Calculated properties

| crystal | system | method | remark | result |
|---|---|---|---|---|
| O vacancy with added S near the amorphous HfO<sub>2</sub>/amorphous In<sub>2</sub>O<sub>3</sub> interface | a-In<sub>2</sub>O<sub>3</sub> side of interface 1, d = 0.6 Å | DFT-HSE06 | one site in one model | net magnetic moment (spin only) in charge state +2 0.00 μB; nearest-neighbor distance of the S atom, to O, charge state +2 1.633 Å; IAO charge of the S atom, charge state +2 0.33 e |
| N₂-for-Se substitution in a suspended 2H-MoSe₂ monolayer | - | DFT-HSE06 | the same atoms are lower as another defect; such sites, shapes and spins missed their lab check | net magnetic moment from spin at q = +1 1 μB; net magnetic moment from spin at q = 0 2 μB; net magnetic moment from spin at q = -1 1 μB |
| interstitial C near the interface of SiO2 on the polar faces of 4H-SiC | 4.2 Å into the 4H-SiC from interface 1, the Si face, (0001), of 4H-SiC against SiO2, bonded to 1 C + 2 Si at charge +2, bonded to 1 C + 3 Si at charge -2 | DFT-HSE06 | one site in one model; its depth differs with its charge | net magnetic moment (spin only) in charge state -2 0.00 μB; d(C–C), shortest bond of the C atom, q = -2 1.458 Å; IAO charge of the C atom, charge state -2 -0.89 e |
| a Si vacancy near the interface of SiO2 on Si(001) (model 3) | 0.6 Å into the Si from interface 2, at a site bonded to 2 O + 2 Si | DFT-HSE06 | one site in one model | net magnetic moment (spin only) in charge state -2 0.00 μB; min. O-Si distance across vacancy (charge state -2) 1.64 Å |
| Mg_Ga + H near the interface of amorphous Al<sub>2</sub>O<sub>3</sub> on amorphous InGa<sub>3</sub>Zn<sub>2</sub>O<sub>8</sub> | a-InGa<sub>3</sub>Zn<sub>2</sub>O<sub>8</sub> side of interface 1, d = 2.3 Å | DFT-HSE06 | one site in one model | net magnetic moment (spin only) in charge state 0 0.00 μB |
| Te_Se in a penta-PdSe<sub>2</sub> single layer without substrate | - | DFT-HSE06 | such sites, shapes and spins missed their lab check | net magnetic moment from spin at q = 0 0.0 μB; d<sub>NN</sub>(Te–Se), q = 0 2.54 Å; Te Bader charge, charge state 0 0.33 e |
| N vacancy close to the Al<sub>0.25</sub>Ga<sub>0.75</sub>N(0001)/Al<sub>2</sub>O<sub>3</sub> interface | 4.0 Å inside Al<sub>0.25</sub>Ga<sub>0.75</sub>N from interface 1, where its Ga face (0001) meets Al<sub>2</sub>O<sub>3</sub>, site with bonds to 2 Al and 2 Ga | DFT-HSE06 | one site in one model | net magnetic moment (spin only) in charge state +3 0.00 μB; min. Al-Ga distance across vacancy (charge state +3) 3.90 Å |
| an O vacancy near the interface of monoclinic HfO2(001) on amorphous SiO2 | 2.6 Å into the monoclinic HfO2 from interface 2, at a site bonded to 4 Hf | DFT-HSE06 | one site in one model | net magnetic moment (spin only) in charge state 0 0.00 μB; shortest Hf-Hf distance across the vacancy in charge state 0 3.32 Å |
| an extra Cu atom in silicon-rich hydrogenated amorphous silicon nitride (SiN:H) with 13% H | charge -1, mean over cells' lowest sites | DFT-r2SCAN | the glass is a bond-switching model; the guest binds to a flaw of the glass in some cells | net magnetic moment (spin) 0 μB |
| three-coordinated Si defect (2 × N, 1 × O neighbors) near the interface of Si(001) with Si<sub>2</sub>N<sub>2</sub>O | a-Si<sub>2</sub>N<sub>2</sub>O side of interface 1, d = 3.5 Å | DFT-HSE06 | one site in one model | net magnetic moment (spin only) in charge state -1 0.00 μB; nearest-neighbor distance of the Si atom, to O, charge state -1 1.71 Å; IAO charge of the Si atom, charge state -1 0.66 e |
| a Si dangling bond (backed by two Si and one O) near the interface of La-doped HfO2/SiO2 on Si(001) | 0.4 Å into the Si from interface 4, the lower (001) face of Si against SiO2 | DFT-HSE06 | one site in one model | net magnetic moment (spin only) in charge state 0 1 μB; nearest-neighbor distance of the Si atom, to O, charge state 0 1.658 Å; IAO charge of the Si atom, charge state 0 0.54 e; Hirshfeld spin on the main spin-bearing atom, Si, q = 0 0.60 μB |
| Fe_Ga + H near the interface of amorphous Al<sub>2</sub>O<sub>3</sub> on amorphous InGaZnO<sub>4</sub> | a-InGaZnO<sub>4</sub> side of interface 1, d = 2.3 Å | DFT-HSE06 | one site in one model | net magnetic moment (spin only) in charge state +2 4 μB; Hirshfeld spin on the main spin-bearing atom, Fe, q = +2 3.40 μB |
| adatom of S on the S face on free-standing monolayer MoSSe (Janus 2H) | - | DFT-HSE06 | such sites, shapes and spins missed their lab check | net magnetic moment from spin at q = +1 1 μB; net magnetic moment from spin at q = 0 0.0 μB |
| a Ga vacancy with added 2 H near the interface of amorphous SiO2 on amorphous InGaZnO4 | 2.6 Å into the amorphous InGaZnO4 from interface 1 | DFT-HSE06 | one site in one model | net magnetic moment (spin only) in charge state +1 0.00 μB |
| As vacancy near the interface of Al<sub>2</sub>O<sub>3</sub> on cation-terminated In<sub>0.5</sub>Ga<sub>0.5</sub>As(001) | (2 Ga, 2 In)-coordinated site in In<sub>0.5</sub>Ga<sub>0.5</sub>As, d = 4.8 Å from interface 2, lower cation-terminated (001) face in contact with Al<sub>2</sub>O<sub>3</sub> | DFT-HSE06 | one site in one model | net magnetic moment (spin only) in charge state +3 0.00 μB; min. Ga-In distance across vacancy (charge state +3) 5.06 Å |
| interstitial H near the interface of Si<sub>3</sub>N<sub>4</sub> with GaN of either polarity | 0.0 Å into the amorphous Si3N4 from interface 2, the N face, (000-1), of GaN against Si3N4, bonded to 1 N at charge +1, bonded to 1 N at charge -1 | DFT-HSE06 | one site in one model; the H stays a proton, with its electrons on the stack's own atoms | net magnetic moment (spin only) in charge state -1 0.00 μB; nearest-neighbor distance of the H atom, to N, charge state -1 1.017 Å; IAO charge of the H atom, charge state -1 0.29 e |
| O vacancy with added N near the amorphous HfO<sub>2</sub>/amorphous InGaZn<sub>4</sub>O<sub>7</sub> interface | a-InGaZn<sub>4</sub>O<sub>7</sub> side of interface 1, d = 0.6 Å | DFT-HSE06 | one site in one model | net magnetic moment (spin only) in charge state -1 0.00 μB; nearest-neighbor distance of the N atom, to Ga, charge state -1 1.87 Å; IAO charge of the N atom, charge state -1 -1.27 e |
| Sb on Sn's site in free-standing monolayer SnSe (puckered) | - | DFT-HSE06 | such sites, shapes and spins missed their lab check | net magnetic moment from spin at q = +1 0.0 μB; d<sub>NN</sub>(Sb–Se), q = +1 2.56 Å; Sb Bader charge, charge state +1 1.01 e; net magnetic moment from spin at q = 0 1 μB; d<sub>NN</sub>(Sb–Se), q = 0 2.56 Å; Sb Bader charge, charge state 0 0.73 e |
| vacant O site near the interface of SiO<sub>2</sub> on Si<sub>3</sub>N<sub>4</sub> | d = 4.1 Å from interface 2 into a-SiO<sub>2</sub>, local coordination 2 × Si | DFT-HSE06 | one site in one model | net magnetic moment (spin only) in charge state -1 1 μB; shortest Si-Si distance across the vacancy in charge state -1 4.95 Å; Hirshfeld spin on the main spin-bearing atom, Si, q = -1 0.71 μB |
| O vacancy near the interface of amorphous HfO<sub>2</sub> on monolayer WSe<sub>2</sub> | d = 1.5 Å from interface 2 into a-HfO<sub>2</sub>, local coordination 3 × Hf | HSE06+D3(BJ) | one site in one model | net magnetic moment (spin only) in charge state +1 1 μB; shortest Hf-Hf distance across the vacancy in charge state +1 3.32 Å; Hirshfeld spin on the main spin-bearing atom, Hf, q = +1 0.31 μB |
| Ga on W's site in free-standing monolayer 2H-WSe2 | - | DFT-HSE06 | such sites, shapes and spins missed their lab check | net magnetic moment from spin at q = -2 1 μB; d<sub>NN</sub>(Ga–Se), q = -2 2.51 Å; Ga Bader charge, charge state -2 1.18 e |
| H_i near the SiO<sub>2</sub>/Si<sub>0.75</sub>Ge<sub>0.25</sub>(001) interface, Si<sub>0.75</sub>Ge<sub>0.25</sub> coherently strained to Si | distance to interface 2 = 2.0 Å, in a-SiO<sub>2</sub>, CN(O) = 1 at q = +1, CN(H) = 1 at q = -1 | DFT-HSE06 | one site in one model; the defect moves or rebonds away from this site; its depth differs with its charge | net magnetic moment (spin only) in charge state -1 0.00 μB; d(H–H), shortest bond of the H atom, q = -1 0.739 Å; IAO charge of the H atom, charge state -1 -0.03 e |
| Sb_S point defect in suspended monolayer 1T-HfS<sub>2</sub> | - | DFT-HSE06 | such sites, shapes and spins missed their lab check | net magnetic moment from spin at q = 0 1 μB; d<sub>NN</sub>(Sb–Hf), q = 0 2.96 Å; Sb Bader charge, charge state 0 -0.66 e; net magnetic moment from spin at q = -1 0.0 μB; d<sub>NN</sub>(Sb–Hf), q = -1 2.84 Å; Sb Bader charge, charge state -1 -1.01 e |
| Sn on Ga's site with added H near the interface of amorphous HfO2 on amorphous InGaZnO4 | 6.2 Å into the amorphous InGaZnO4 from interface 1 | DFT-HSE06 | one site in one model | net magnetic moment (spin only) in charge state +2 0.00 μB |